compound	space group	system	method	remark	result
InGaP2	R-3m	neutral P vacancy (next to 1 P), 32-atom cell	DFT-LDA	-	computed gap between filled and empty levels 0.000 eV
Ag2SnSe3	Fdd2	neutral selenium-site vacancy (site 1 of 3), 24-atom host supercell	HSE06 hybrid DFT	-	computed gap between filled and empty levels 0.103 eV
CsHgAlF6	P312	neutral cesium self-interstitial, 27-atom host supercell	r2SCAN+D3(BJ)-ATM	-	computed gap between filled and empty levels 0.816 eV
SrWF5	C2/c	Nb substituting for W, 1 in 4	GGA-PBEsol	-	computed gap between filled and empty levels 0.000 eV
beta-copper gallium oxide	-	cadmium substitutional on copper, sublattice concentration 1/8	r2SCAN meta-GGA	-	computed gap between filled and empty levels 0.000 eV
Sc6WSb2	P31m	zirconium substitutional on scandium (11-fold site), sublattice concentration 1/18	optPBE-vdW	-	computed gap between filled and empty levels 0.000 eV
Ga7As5Sb2	Cm	sulfur substitutional on antimony (site 1 of 2), sublattice concentration 1/6	HSE06 hybrid DFT	-	computed gap between filled and empty levels 0.000 eV
Sb4SSeTe4	R3m	-	r2SCAN+rVV10	-	computed gap between filled and empty levels 0.150 eV
aluminum niobate	I4_1md	mercury substitutional on aluminum, sublattice concentration 1/6	r2SCAN meta-GGA	doubtful: a missing or small moment may come from starting with too little spin, or none	computed gap between filled and empty levels 0.000 eV
CsVMo2O8	P-3	-	HSE06 hybrid DFT	-	computed gap between filled and empty levels 1.854 eV; largest spin moment on one atom 1.790 μB
Ga3Al5N4P4	Pm	germanium substitutional on gallium (next to 3 N and 1 P), sublattice concentration 1/6	optB88-vdW	-	computed gap between filled and empty levels 0.000 eV
SrSnS2	Pmc2_1	-	DFT-LDA	-	computed gap between filled and empty levels 0.088 eV
Ti4Pt4GeSi3	R3m	neutral titanium-site vacancy (site 1 of 4), 36-atom host supercell	r2SCAN+rVV10	-	computed gap between filled and empty levels 0.000 eV
ordered Ge0.125Si0.875	P1	neutral silicon-site vacancy (site 1 of 14), 32-atom host supercell	HSE06 hybrid DFT	-	computed gap between filled and empty levels 0.000 eV
RbGaBiH	P3m1	tellurium substitutional on bismuth, 16.7% Te-doped	r2SCAN+SOC	-	computed gap between filled and empty levels 0.000 eV
Cu2CdSnS2Se2	Fmm2	tellurium substitutional on selenium, sublattice concentration 1/8	HSE06 hybrid DFT	-	computed gap between filled and empty levels 0.838 eV
Ga2Al4N3P3	P3m1	indium substitutional on gallium (4-fold site), sublattice concentration 1/8	vdW-DF3-opt1	-	computed gap between filled and empty levels 0.000 eV
Li2CaGe	Fm-3m	neutral Li interstitial, 64-atom cell	vdW-DF-cx	-	computed gap between filled and empty levels 0.000 eV
zinc silicate-II	-	carbon substitutional on oxygen, sublattice concentration 1/16	CAM-B3LYP	-	computed gap between filled and empty levels 5.843 eV
Mo4S5Se2Te	P3m1	arsenic substitutional on sulfur (site 3 of 5), sublattice concentration 1/15	HSE06+D3(BJ)	-	computed gap between filled and empty levels 0.000 eV
L12 Pd3Sn	-	zirconium substitutional on palladium, sublattice concentration 1/24	HSE06 hybrid DFT	-	computed gap between filled and empty levels 0.000 eV
ordered Sn0.375Ge0.375Si0.25	Pmm2	-	r2SCAN+rVV10	-	computed gap between filled and empty levels 0.000 eV
ordered Mg0.75Cd0.25Te	P-4m2	bismuth substitutional on tellurium (next to 2 Cd and 2 Mg), sublattice concentration 1/16	HSE06 hybrid DFT	-	computed gap between filled and empty levels 0.000 eV
Cs2MnF5	P4/mmm	cobalt substitutional on manganese, sublattice concentration 1/4	HSE06 hybrid DFT	not the ground state	computed gap between filled and empty levels 0.128 eV; net spin moment of the cell 16 μB; largest spin moment on one atom 3.760 μB